First-principles data

## N2SiZn (I-42d, #122)
r²SCAN results
formation energy from the elements: -1.0 eV/atom

## Ge3SiSn2 (P3m1, #156)
optB88-vdW results
formation energy from the elements: 0.1 eV/atom

## CdCl6PTl (P312, #149)
PBEsol results
formation energy from the elements: -0.8 eV/atom

## MgMo2Si2 (P4/mbm, #127)
PBEsol results
formation energy from the elements: -0.4 eV/atom